First-principles data

Formula; Space group; System; Functional; Remark; Result
3C-SiC; F-43m; interstitial Fe, charge +2, no free-carrier scattering, 1e20 defects/cm³, 300 K, relaxation-time approximation; HSE06 (partly with r2SCAN force constants) + T-matrix and Boltzmann transport; "the same calculation in r2SCAN missed its lab check on dopants that give free carriers; the defect's scattering is probably a little low; may not be converged in the phonon mesh"; "frequency at which the cumulative κ_L reaches 50% of its total 3.1 THz; phonon mean free path ℓ at which the normalised accumulated κ is 50% 900 nm"
amorphous In-Zn oxide (In:Zn = 1:3); -; O atom (bonded to 2 In and 2 Zn at 1.92 to 2.24 Å), defect-free, quenched sample 2; HSE06 on r2SCAN geometries; "such values missed their lab check; a learned potential made the glass"; NQCC C_Q for ¹⁷O 1.91 MHz